compound, space group, method, average volume per atom [A^3/atom]
Ag2BaCa3Ir2N2, Fmmm, MACE-MPA-0 (machine-learned potential), 21.5